DFT results

tetragonal Sr3Ca4Zn(1 1 0) slab (P4/mmm), 5.5 Å thin film by GGA-PBEsol → surface formation energy 0.46 J/m2
MgVN2 (R-3m), (10-10) surface, 5.8 Å film by r²SCAN → surface formation energy 2.47 J/m2
CsVCl6 (F-43m), (110) surface, 10.6 Å film by HSE → surface formation energy 0.03 J/m2
rhombohedral Sc4S(10-11) slab (R-3m), 11.7 Å thin film by r2SCAN+rVV10 → surface formation energy 1.29 J/m2